Crystal  Space group  System  Theory  Remark  Mean electron effective mass [electron masses]
K2H2SSe  P-1  -  PBEsol+SOC  -  0.36
Ca2MgAsSb  Cmc21  -  GGA-PBEsol  -  0.30
Ba2GeO14Si3Zn4  Pm, #6  -  r²SCAN  -  0.42
CdHgMg3SeTe4  P1, #1  -  r²SCAN  -  0.17
ordered Ba0.5Ca0.5Te  R-3m, #166  -  r²SCAN  -  0.38
Al2Ga3N2P3  I-4m2, #119  -  r2SCAN+D3(BJ)  -  0.16
Al2Ga3P3Sb2  Imm2, #44  -  r²SCAN  -  0.34
Fr2H2Pt  I4/mmm, #139  -  MS-PBEl  -  0.35
AuBr4Cs5  I4/mmm, #139  -  GGA-PBEsol  -  0.48
Ca4SiGeO8  Cmmm  -  HLE17  -  0.58
Ca2CsKSb2  P4mm, #99  -  AK13  doubtful  2.37
ClRhTe  C2/m, #12  free-standing 2D crystal, 2 layers thick  optB88-vdW  -  0.43